Simulation summary

DFT-PBEsol run on TiSi3C4 [P3m1] finished: hole mass (harmonic mean over directions) = 0.725 m_e, shear modulus (Hill average) = 89.34 GPa, Young's modulus (Hill average) = 234.0 GPa, elastic constant C11 = 415.0 GPa, elastic constant C12 = 112.2 GPa
PET-MAD-S 1.6 (machine-learned potential) run on RbCd4P2Bi [R-3m] finished: lowest optical phonon at the zone centre (negative if imaginary) = 31.91 cm⁻¹
MACE-MPA-0 (machine-learned potential) run on trigonal Sn₅MgS₄Te₂ [P3m1], on the lattice of Cd5MgS4Te2 (remark: without LO-TO splitting) finished: highest zone-center phonon frequency = 302 cm⁻¹
EV93 run on rhombohedral Mg₅Sn₃Se₈ [R-3m] finished: hole mass (harmonic mean over directions) = 0.560 m_e
DFT-PBEsol run on trigonal TaTiMoS₆ [P3m1] (remark: doubtful: it includes the strain energy of another functional's geometry) finished: formation energy = -1.17 eV per atom
MACE-MPA-0 (machine-learned potential) run on MgCd2ZnO4 [R3m], +3.6% shear strain between [0001] and [11-20] (remark: without LO-TO splitting) finished: highest zone-center phonon frequency = 556 cm⁻¹
MACE-MPA-0 (machine-learned potential) run on rhombohedral Sc₂BaSnO₆ [R3] finished: elastic constant C44 = 45.55 GPa, Poisson's ratio (Hill average) = 0.299, longitudinal speed of sound in a polycrystal = 6.187 km/s, transverse speed of sound in a polycrystal = 3.313 km/s, elastic Debye temperature = 457.9 K
DFT-HSE06 run on tetragonal Au₃SnBi₂ [I4/mmm] finished: density of states within about 0.2 eV of the Fermi level = 0.413 states/eV per atom
DFT-HSE06 run on cubic Zr₃AlC [Pm-3m] finished: volume = 18.2 Å³ per atom
DFT-PBEsol run on hexagonal HfNiP [P-6m2], +1.2% biaxial strain in the (0001) plane (remark: without LO-TO splitting) finished: highest zone-center phonon frequency = 426 cm⁻¹
GW (G0W0 from r²SCAN) run on rhombohedral Mg₂CdZn₂Se₅ [R3m], +1.5% biaxial strain in the (0001) plane finished: calculated smallest direct gap = 2.426 eV
DFT-PBEsol run on tetragonal TaMoGa [I4mm] finished: density of states within about 0.2 eV of the Fermi level = 0.375 states/eV per atom, mean Fermi velocity = 3.711 10⁵ m/s, shear modulus (Hill average) = 102.5 GPa, Young's modulus (Hill average) = 263.4 GPa, elastic constant C11 = 312.8 GPa, elastic constant C12 = 158.1 GPa